Computed values

According to r2SCAN+U, LiVO2 (space group C2/m) has a hull distance of 0.0 meV/atom and a crystal density of 4.17 g/cm^3. When LiVO2 (R-3m) is measured, the density is 4.4 g/cm³.
At the DFT (r2SCAN) level, Er4Ir7Ge6 (space group Im-3m, No. 229) shows a dω/dP of the highest-frequency phonon of 2.1 cm-1/GPa, a mode gamma of the highest-energy phonon of 1.52, a smallest Gruneisen parameter of phonon modes at 50 cm-1 and above of 1.38 and a B_0 of 179 GPa.
According to r2SCAN+rVV10, ordered CdSe0.8S0.2 (space group P3m1, No. 156) (at 300 K) has a phonon frequency below which 50% of the heat is carried for a grain size of 100 nm of 37 cm-1 and a phonon frequency below which 90% of the heat is carried for a grain size of 100 nm of 106 cm-1.
At the DFT (r2SCAN) level, ordered Mg0.5Cd0.5O (space group Pmmn, No. 59) (remark: without LO-TO splitting) shows a highest Γ-point phonon frequency of 521 cm-1.
According to r2SCAN+U, BaMnO2Br (space group Cmcm) (at 300 K) has a phonon frequency below which 50% of the heat is carried for a grain size of 100 nm of 93 cm-1 and a phonon frequency below which 90% of the heat is carried for a grain size of 100 nm of 334 cm-1.
At the HSE06+SOC level, CB electrons in Ag2CdSnSe2S2 (space group Fmm2, No. 42) shows a (PF/τ)_max (300 K) of 1.4 ×10¹⁰ W/(m K² s), a (PF/τ)_max (600 K) of 3.8 ×10¹⁰ W/(m K² s) and a (PF/τ)_max (900 K) of 6.9 ×10¹⁰ W/(m K² s).
At the DFT (r2SCAN) level, ZnSnGe2O6 (space group C2/c) shows an average self-force constant of Zn of 184 N/m, an average self-force constant of Sn of 169 N/m, an average self-force constant of Ge of 562 N/m and an average self-force constant of O of 258 N/m.
According to r2SCAN+U and HSE06, Cr2(PO4)Br (space group P2_1/c, No. 14) has an optical dielectric constant of 3.42, an ionic dielectric constant of 6.54, a refractive index (RI) of 1.85, a birefringence δ of 0.088, an optical reflectivity at photon energies below E_g of 0.089 and an electronic polarizability of 12.4 Å³ per formula unit.
At the DFT (r2SCAN) level, SnB4S7 (space group Pmn21) shows an elastic stiffness constant C11 of 116 GPa, an elastic stiffness constant C12 of 30.6 GPa, an elastic stiffness constant C13 of 18.8 GPa, an elastic stiffness constant C22 of 152 GPa, an elastic stiffness constant C23 of 9.3 GPa and an elastic stiffness constant C33 of 149 GPa.
According to DFT (r2SCAN), CaNbO4 (space group P-1, No. 2) has a wavenumber ν̃ of the most intense IR line of 535 cm-1, an intensity of the strongest infrared line of 1124 km/mol, a total IR intensity of 5167 km/mol and a maximum polar-mode LO frequency ω_LO of 871 cm-1.
According to DFT (r2SCAN), ximengite (bismuth(III) phosphate) (remark: signs depend on the cell's orientation) has a piezoelectric matrix element d11 (strain-charge form) of -20.6 pC/N and a piezoelectric matrix element d14 (strain-charge form) of -8.2 pC/N.
At the r2SCAN+SOC level, NaTa3N5 (space group Cmcm, No. 63) (remark: The undoped crystal's own electrons and holes change the coefficient by 10 μV/K or more up to 10²¹ per cm³ at 300 K, up to 10²¹ at 600 K and up to 10²¹ at 900 K, and the second set's often at heavier doping and lower temperature too. Those values hang on the overlap, and on giving electrons and holes the same relaxation time. r2SCAN can close a real gap. HSE06 gives these bands no gap) shows a thermoelectric power of the undoped crystal at 300 K of 6 μV/K, a thermoelectric power of the undoped crystal at 600 K of 9 μV/K and a thermoelectric power of the undoped crystal at 900 K of 9 μV/K.
According to DFT (r2SCAN), hexagonal InGaO3 (space group P6_3/mmc, No. 194) (at 300 K) has a cubic force at classical thermal amplitudes (% of harmonic) of 16, a percentage contribution of four-phonon processes to the scattering of heat-carrying phonons of 4 and a 100 × κ_C/(κ_P + κ_C) of 1.
According to DFT (r2SCAN), Mg14CdZnO16 (space group P4/mmm, No. 123) has a static ε_r of 12.
At the r2SCAN+rVV10 level, ordered Hg0.5Cd0.5Te (space group P-4m2, No. 115) shows a single-axis rms displacement u_rms (Hg, 298 K) of 0.202 angstrom, a single-axis rms displacement u_rms (Cd, 298 K) of 0.168 angstrom and a single-axis rms displacement u_rms (Te, 298 K) of 0.148 angstrom.
At the DFT (r2SCAN) level, Zr2NiAs2 (space group P6_3/mmc, No. 194) shows a vibrational free energy at 50 K of 33 meV/atom, a vibrational free energy at 100 K of 30 meV/atom, a vibrational free energy at 200 K of 13 meV/atom, a vibrational free energy at 298 K of -15 meV/atom, a vibrational free energy at 600 K of -144 meV/atom and a vibrational free energy at 1000 K of -373 meV/atom.